Calculated properties

Compound  Symmetry  System  Method  Result  lab value
cubic NiB  Pm3̄m  -  GGA-PBEsol  mass per unit volume 7.458 g cm⁻³; ⟨dNN⟩ 2.158 Å; cell length a 2.492 Å; mean bond length between the B site and its 8 nearest neighbours 2.158 Å  NiB (CrB type, Cmcm): density 7.13 g/cm³
trigonal SrMg₂As₂  P3̄m1  -  r²SCAN  mass per unit volume 3.799 g cm⁻³; ⟨dNN⟩ 2.779 Å; cell length a 4.411 Å; lattice constant c 7.421 Å; mean bond length between the Mg site and its 4 nearest neighbours 2.681 Å  -
orthorhombic HfZr₂NbO₈  Amm2  -  r²SCAN  mass per unit volume 7.265 g cm⁻³; ⟨dNN⟩ 2.051 Å; cell length a 3.585 Å; lattice parameter b 7.158 Å; lattice constant c 10.37 Å; mean bond length between the Nb site and its 4 nearest neighbours 2.031 Å  -
monoclinic Tl₄O₃  P2₁/m  -  PBE+D3(BJ)  mass per unit volume 10.34 g cm⁻³; ⟨dNN⟩ 2.384 Å; cell length a 7.637 Å; lattice parameter b 3.515 Å; lattice constant c 10.96 Å; β (conventional cell) 109.2 °  -
trigonal WTiSSe₃  P3m1  -  PBE+D3(BJ)  mass per unit volume 7.025 g cm⁻³; ⟨dNN⟩ 2.499 Å; cell length a 3.314 Å; lattice constant c 12.44 Å; mean bond length between the Ti site and its 6 nearest neighbours 2.528 Å  -
cubic Sr₂HfFeO₆  Fm3̄m  -  r²SCAN  mass per unit volume 6.960 g cm⁻³  -
cubic CoAg  Pm3̄m  -  GGA-PBE  mass per unit volume 9.566 g cm⁻³; ⟨dNN⟩ 2.659 Å; cell length a 3.071 Å; minimum nearest-neighbour distance for Ag 2.659 Å  -
monoclinic CdSn₅O₆  Pm  at 2.5 GPa  r2SCAN+D3(BJ)  mass per unit volume 7.052 g cm⁻³; ⟨dNN⟩ 2.161 Å; mean bond length between the Cd site and its 3 nearest neighbours 2.229 Å  -